Simulation summary

Within r2SCAN meta-GGA, a CdGaAsS(11-20) slab (space group R3m) (16.2 Å thick layer) is found to have an IP of 5.6 eV.
Within AM05, a Rb2Cd2SSe2(110) slab (space group C2/m) (8.1 Å thick layer) is found to have an IP of 4.0 eV.